DFT results

formula	case	method	remark	⁷⁵As isotropic hyperfine coupling constant a_iso [MHz]	axial component T of the As-75 hyperfine tensor (A∥ = a_iso + 2T) [MHz]
cubic GaAs	As-site S next to H at an interstitial site (S_As–H_i), charge +1, spin 1/2, about C3v symmetry, nucleus: As with 4 Ga at 2.44 to 2.45 Å, 8.52 Å from the atom with the most spin, mean of 3 alike	DFT-HSE06	this charge is never the stable one; the isotropic part lacks core polarization; in a test radical the isotropic part was over 25% off the all-electron value	21.8	4.55